r2SCAN with a full core hole predicts that an O atom (neighbours Ga at 1.87 Å (which has 4 O), Zn at 1.96 Å (4 O), Zn at 2.14 Å (4 O), Ga at 2.24 Å (5 O)) in non-crystalline InGaZnO₄ (defect-free, melt-quenched sample 6, broadened by 1 eV, energy scale aligned to the experimental peak of ZnO) (remark: not checked against measurements; a learned potential made the glass) has a X-ray absorption cross-section σ at O K-edge peak 1 of 3 of 1.28 Mb, a σ_abs at O K-edge peak 2 of 3 of 0.83 Mb and a σ_abs at the 3rd of 3 O K-edge peaks of 0.37 Mb. r2SCAN+rVV10 gives an inhibitor layer of butanethiol (bound by BuSH + OH* → C4H9S* + H2O) on non-crystalline HfO₂ with 6.7 surface OH groups per square nanometer (slab cell with a surface area of 1.19 nm²) (remark: this method missed its lab check on layers' densities and losses; one patch of a glass that a learned potential made) a reaction energy per added molecule from 0 to 0.8 per nm² of -0.20 eV, a reaction energy per added molecule from 0.8 to 1.7 per nm² of -0.12 eV, a reaction energy per added molecule from 1.7 to 2.5 per nm² of -0.07 eV, a reaction energy per added molecule from 2.5 to 3.3 per nm² of -0.09 eV and a reaction energy per added molecule from 3.3 to 4.2 per nm² of 0.57 eV. PBE0-D3(BJ) predicts that the gas-phase reaction AlHMe2 + HF → AlHMeF + CH4 (remark: not checked against measurements; the reactants first form a complex; the barrier from the reactants' complex may be much higher) has a single-step enthalpy of the transition state relative to separated reactants at 298 K of -31.1 kJ mol⁻¹ and a ΔS_act at 298 K, 1 bar (one step, reactants at infinite separation) of -139 J/(mol K). RPBE on rescaled PBEsol geometries gives the [001] step on the (110) surface of cubic Cu (Fm-3m) (unreconstructed, monatomic step, from vicinal (430), terrace width 8.8 Å) (remark: rough, as it depends on the slab's thickness; such dipoles came out smaller than the few measured ones) a dipole moment per step-edge period μ_step (positive for a work function decrease) of 0.023 D. harmonic transition-state theory on optB88-vdW//rev-vdW-DF2 gives the reaction Ru(dmbd)(CO)3* → Ru(CH3C(CH)C(CH2)CH3)(CO)3* + H* on Ru(10-11) (dmbd: 2,3-dimethylbutadiene) (remark: the same calculation in rev-vdW-DF2 missed its lab check on barriers; it probably has a faster way to split) a log10(k_f/s⁻¹) at 200 °C of 10.7, a log10(k_f/s⁻¹) at 300 °C of 11.1, a log10(k_f/s⁻¹) at 400 °C of 11.5, a lg(k_rev/s⁻¹) at 300 °C, site-normalised, unit coverages of 4.3 and a log10 of the reaction probability per incident gas molecule at 300 °C of 0.0. DD-RSH-CAM gives Ge at the Mg position in tetragonal MgF₂ a nearest-neighbour distance d_NN of Ge (neighbour: F), charge +2 of 1.77 Å, an off-centre displacement of the Ge atom at charge +2 of 0.00 Å, a nearest-neighbour distance d_NN of Ge (neighbour: F), charge 0 of 2.16 Å, an off-centre displacement of the Ge atom at charge 0 of 0.00 Å, a nearest-neighbour distance d_NN of Ge (neighbour: F), charge -1 of 2.21 Å and an off-centre displacement of the Ge atom at charge -1 of 0.02 Å. ωB97M-V/SMD//B3LYP-D4 gives Si–Ge bond oxidation by peracetic acid in water (SiH₂F–GeH₃ cluster model of SiGe) (extra explicit H2O: 3, etchant: 1 mol/L, reaction type: multistep oxidation) (remark: this method missed its lab check; the change with temperature is unreliable; ωB97M-V's barriers for Ge and SiGe are far above those from measured etch rates) a largest free energy barrier at 80 °C measured from the reactants or any preceding minimum of 83.3 kJ mol⁻¹ and a log₁₀(k_TST/s⁻¹) per bond (80 °C, [etchant] = 1 M) of 0.6. HSE06 predicts that an N dangling bond bonded to two Ga and one Al, close to the interface of Si₃N₄ on polar Al₀.₂₅Ga₀.₇₅N faces (0.9 Å into the Al0.25Ga0.75N from interface 2, the N face, (000-1), of Al0.25Ga0.75N against Si3N4, total charge 0, reaction: N• + H2 → N-H + H) (remark: one path at one site in one model; the released atom ends up bonded, not free; an end point may not be fully relaxed; not checked against measurements) has a formation energy of the initial state from the neutral dangling bond and gas-phase H₂ of 0.18 eV and a total-energy change from separated reactants to separated products of -0.35 eV. ωB97M-V//ωB97X-D3(BJ) predicts that the gas-phase dissociative ionization e⁻ + Zr(NMe2)(OH)2 → Zr(OH)2 + NMe2⁺ + 2 e⁻ (remark: not checked against measurements; a ground state's spin is unsure; the ion is taken intact, though it has a lower isomer) has a thermodynamic threshold energy at 0 K of 12.86 eV. rev-vdW-DF2 gives adsorbed atomic F on Si-terminated TaSi₂(10-12) a ΔE_ZPE,ads of 0.05 eV, a q_ads (Bader) of -0.87 e, a work function change upon adsorption at one adsorbate per 1.53 nm² of 0.24 eV and an ω_max of the adsorbate (harmonic) of 599 cm^-1. r2SCAN predicts that As at the Ta position in LiNbO3-type LiTaO₃ (remark: the spin is unsure) has a number of unpaired electrons in the +1 charge state of 1, a number of unpaired electrons in the 0 charge state of 0.0 and a number of unpaired electrons in the -2 charge state of 0.0. r2SCAN+rVV10 predicts that the reaction [C6H13S]* + MoO2Cl2 → Cl* + [C6H13S]MoO2Cl at a full inhibitor layer of hexanethiol (bound by HexSH → C6H13S* + ½ H2; 5.6 per nm²), less one molecule per cell, on TiN (100), bare (slab cell with a surface area of 1.78 nm²) (remark: not checked against measurements) has a reaction energy from the separated reactants to the separated products of 0.22 eV. r2SCAN+rVV10//rev-vdW-DF2 predicts that trigonal Ni₂Al₃(10-12) (P-3m1) (outer planes as cut: AlNi/AlNi/Al/AlNi at depths of 0.0/0.5/1.3/2.0 Å, axes: 4.0 × 4.0 × 4.9 Å) (remark: not checked against measurements) has a work function of 4.72 eV. HSE06 on r2SCAN+rVV10 geometries gives AlN in the sodium chloride structure with Zn occupying 18.8% of the cation positions and 6.25% of the N positions left vacant to balance the charge (unstressed, disorder represented by a single Al₃₉Zn₉N₄₅ quasirandom cell) (remark: not checked against measurements) a valence-band-edge shift from the wurtzite phase, referenced to the anions of 0.47 eV and a conduction band edge position relative to the wurtzite conduction band edge, aligned at the anions of 1.20 eV. ωB97M-V/SMD//B3LYP-D4 predicts that the first intermediate in the aqueous cleavage of the Mo-O bond of MoO2(OH)-OMoO2OH (a cluster model of MoO3) by H2O2 (keeping its O-O bond) (3 further explicit waters, etchant at 1 mol/L, a path on which the metal first binds the new group; at this point: with the bond whole and a new group other than water on the metal) has a Mo-O Wiberg bond order (bond to the leaving group) of 0.81, an IAO charge on the central Mo atom of 1.93 e and an IAO-derived partial atomic charge on the O being displaced of -0.82 e. HSE06 on r2SCAN geometries gives an In atom (neighbours O at 2.08, 2.12, 2.16, 2.17 and 2.22 Å; nearest metal In at 3.13 Å; 6.92 Å from the defect) at an O vacancy (charge +1; the missing O was bonded to 2 In and 2 Zn; nearest metals Zn at 2.1 Å, Zn at 2.2 Å, In at 2.3 Å, In at 2.6 Å and Zn at 3.3 Å) in amorphous In-Zn oxide (In:Zn = 1:2) (remark: a learned potential made the glass; it may ionize in a larger cell; this form is never the stable one in HSE06) a s-orbital spin population in the atom's PAW sphere of 0.006 electrons, a p-orbital spin population in the atom's PAW sphere of 0.003 electrons and a net spin of d character in the atom's projector augmented-wave sphere of 0.001 electrons. harmonic transition-state theory on RPBE//rev-vdW-DF2 predicts that the reaction AlH(N(CH3)3)* → Al(N(CH3)3)* + H* on Al-terminated Al3Ti(110) (remark: the saddle has no imaginary mode on a rigid slab) has a log10(k_f/s⁻¹) at 200 °C of 7.5, a log10(k_f/s⁻¹) at 300 °C of 8.4, a log10(k_f/s⁻¹) at 400 °C of 9.1 and a lg(k_rev/s⁻¹) at 300 °C, site-normalised, unit coverages of 9.2. RPBE on rev-vdW-DF2 geometries predicts that single Fe atom on suspended single-layer 1H-NbS₂ with one V_S in the top face (remark: not checked against measurements; a trap on the path costs more to leave; assumes that the spin changes freely) has a through-sheet diffusion barrier from above, starting at the landing site of 1.66 eV and a through-sheet diffusion barrier from below, starting at the landing site of 2.02 eV. r2SCAN predicts that an ordered alloy with In on 1 of 4 Ga sites in GaN (P63mc) (wurtzite structure, neutral Ga3InN4 cell of symmetry P3m1, In fills whole (0001) planes, in tension along [0001], other stresses relaxed) has a transverse strain along [2-1-10] at 14% tensile strain of -1.6 %, a transverse strain along [2-1-10] at 14.6% tensile strain of -1.6 %, a transverse strain along [2-1-10] at 15% tensile strain of -1.6 %, a transverse strain along [2-1-10] at 15.6% tensile strain of -1.5 %, a transverse strain along [2-1-10] at 16.2% tensile strain of -1.5 % and a transverse strain along [2-1-10] at 17.5% tensile strain of -1.2 %. rev-vdW-DF2 predicts that cyclo-CH₂CH₂CH₂CH₂CH₂CH₂CH₂CH/IrAl(110) (Al/Ir termination) has a q_ads (Bader) of -0.16 e, a work function change upon adsorption at one adsorbate per 1.02 nm² of -0.76 eV and an ω_max of the adsorbate (harmonic) of 2964 cm^-1. r2SCAN+rVV10 gives the reaction Hf(NEtMe)4 → C12H31HfN4* + H* (by C-H scission; Hf(NEtMe)4 = tetrakis(ethylmethylamido)hafnium) on W(110) (clean surface) (slab cell with a surface area of 1.13 nm²) (remark: not checked against measurements) a ΔE, separated reactants → adsorbed products of -4.76 eV. PBE0-D3(BJ)//ωB97X-D3(BJ) predicts that the ionizing collision of an electron with a free TaO(OH)₃ molecule producing Ta(OH)₃ + O⁺ + 2e (remark: not checked against measurements) has a thermodynamic threshold energy at 0 K of 21.85 eV. r2SCAN+rVV10 predicts that a freestanding ZrO₂ membrane with (101) faces and 8 cation layers, derived from the monoclinic P21/c polymorph (uncovered surfaces) (remark: not checked against measurements; the k-mesh can miss a band edge) has a mean electron affinity χ of the two faces, referenced to the bulk conduction band minimum of 2.05 eV. a collision-limit estimate on CCSD(T)//PBE0-D3(BJ) with Lindemann falloff gives the gas-phase reaction SiI2 → SiI + I (remark: not checked against measurements) an upper-limit log10 k (k in s⁻¹) at 300 °C with 100 Pa of N₂ as bath gas of -14.4.